First-principles data

- α-gallium nitride, manganese–vacancy defect pair (Mn_Ga–v_Ga), charge -3, spin 2, about Cs symmetry, nucleus: Ga with 4 N at 1.92 to 1.96 Å, 3.24 Å from the atom with the most spin, mean of 2 alike: PBEsol on HSE06 geometries (remark: may be spin-contaminated; the isotropic part lacks core polarization) A_iso(⁶⁹Ga) 14.0 MHz, b(⁶⁹Ga) (axial hf term, A∥ = a + 2b) 0.65 MHz